Calculated properties

According to r2SCAN+rVV10, an O atom (in Cl2MoO; bonded to Mo, and to Rh of the surface) of reacted MoOCl4 (split into Cl2MoO (on Rh) and 2 × Cl (on Rh)) on pristine Rh(111) (adsorption density 1.01 nm⁻²) (remark: other products may be lower) has a bonded O–Mo distance of 1.74 Å, a r(O_ads–Rh_surf) of 2.13 Å and a height h above the top non-H atom of the adsorbate-free slab of 2.2 Å.